Calculated properties

Formula; Space group; Method; Calculated band gap Eg [eV]
MgZn5Al4N8; C2; HSE06@PBE; 2.62